First-principles data

PBEsol on HSE06 geometries gives Zn on Al's site next to interstitial H in wurtzite AlN (space group P63mc) (charge +1, spin 1/2, about Cs symmetry, nucleus: Al with 4 N at 1.88 to 1.90 Å, 4.94 Å from the atom with the most spin, mean of 2 alike) a ²⁷Al nuclear quadrupole coupling constant (NQCC) of -1.78 MHz and a Voronoi atomic spin population ρ of 0.006 electrons.